Calculated properties

Within DFT-HSE06, Hf_Al–La_Al in alpha-Al2O3 (charge 0, spin 1/2, about C3 symmetry, nucleus: O with 3 Al at 1.84 to 1.98 Å and 1 Hf at 2.06 Å, 2.06 Å from the atom with the most spin, mean of 3 alike) is found to have an isotropic ¹⁷O hyperfine coupling a of 1.13 MHz, an axial ¹⁷O hyperfine coupling b (A∥ = a + 2b) of -2.54 MHz, a quadrupole coupling eQVzz/h of ¹⁷O of 2.58 MHz, a field-gradient asymmetry η of 0.86, a net spin on the atom (in its Voronoi cell) of 0.032 electrons and a net p spin on the atom (in its PAW sphere) of 0.006 electrons. Within DFT-HSE06, Ge_Zr–V_O in m-ZrO2 (charge +1, spin 1/2, on the O site with 3 Zr at a mean 2.09 Å, about C1 symmetry, nucleus: O with 1 Ge at 1.96 Å and 2 Zr at 2.09 to 2.11 Å, 1.96 Å from the atom with the most spin) (remark: this charge is never the stable one) is found to have an isotropic ¹⁷O hyperfine coupling a of -58.2 MHz, an axial ¹⁷O hyperfine coupling b (A∥ = a + 2b) of -17.5 MHz, a quadrupole coupling eQVzz/h of ¹⁷O of -2.89 MHz, a field-gradient asymmetry η of 0.34, a net spin on the atom (in its Voronoi cell) of 0.113 electrons and a net s spin on the atom (in its PAW sphere) of 0.007 electrons. A Cr_Hf center in ordered Hf0.5Zr0.5O2 [#7] (polar orthorhombic phase, Hf and Zr in alternate (001) planes, charge -1, spin 3/2, about C1 symmetry, nucleus: O with 2 Zr at 2.08 to 2.21 Å, 1 Cr at 2.21 Å and 1 Hf at 2.24 Å, 2.21 Å from the atom with the most spin) was studied in DD-PBE0 on HSE06 geometries, where its isotropic ¹⁷O hyperfine coupling a equals -2.81 MHz, its axial ¹⁷O hyperfine coupling b (A∥ = a + 2b) equals -0.79 MHz, its quadrupole coupling eQVzz/h of ¹⁷O equals -1.77 MHz and its net spin on the atom (in its Voronoi cell) equals 0.015 electrons. In_Hf–Li_i in monoclinic HfO2 (charge -1, spin 1/2, about C1 symmetry, nucleus: O with 4 Hf at 2.12 to 2.28 Å, 2.14 Å from the atom with the most spin) was studied in r2SCAN on HSE06 geometries (remark: this charge is never the stable one; in a test radical the isotropic part was over 25% off the all-electron value), where its isotropic ¹⁷O hyperfine coupling a equals -6.08 MHz and its axial ¹⁷O hyperfine coupling b (A∥ = a + 2b) equals -6.61 MHz. Within DD-PBE0 on HSE06 geometries, Be_Ga–C_O in monoclinic Ga2O3 (charge 0, spin 1/2, on the Ga site with 4 O at a mean 1.84 Å and the O site with 3 Ga at a mean 1.87 Å, about C1 symmetry, nucleus: O with 1 C at 1.47 Å and 3 Ga at 1.99 to 2.23 Å, 1.47 Å from the atom with the most spin) (remark: this charge is never the stable one) is found to have an isotropic ¹⁷O hyperfine coupling a of -7.60 MHz, an axial ¹⁷O hyperfine coupling b (A∥ = a + 2b) of -9.09 MHz, a quadrupole coupling eQVzz/h of ¹⁷O of -6.64 MHz and a net spin on the atom (in its Voronoi cell) of 0.050 electrons.